SiC (space group F-43m), Cu on Si's site at the Si core of the Lomer edge dislocation, Burgers vector 1/2⟨110⟩, line along ⟨110⟩, glide plane (001), core structure: 5/7 ring, one defect per 12.3 Å of line / HSE06 on r2SCAN geometries (remark: the same calculation in r2SCAN missed its lab check in Si; the crystal between the cell's cores is strongly sheared) / binding energy to the dislocation (positive if they attract, Fermi level 0.34 eV above the valence band): 1.60 eV / binding energy to the dislocation (positive if they attract, Fermi level 2.18 eV above the valence band): 1.48 eV
Ge (space group Fd-3m), interstitial B at the 90° Shockley partial, Burgers vector 1/6⟨112⟩, line along ⟨110⟩, glide plane (111), core structure: glide set, with the double-period reconstruction, one defect per 16.1 Å of line / HSE06 on r2SCAN geometries (remark: the same calculation in r2SCAN missed its lab check in Si; the core shifts or is rebuilt, so it depends on the defects' spacing; an electronic state is unsure) / binding energy to the dislocation (positive if they attract, Fermi level 0.04 eV above the valence band): 1.97 eV / binding energy to the dislocation (positive if they attract, Fermi level 0.61 eV above the valence band): 2.76 eV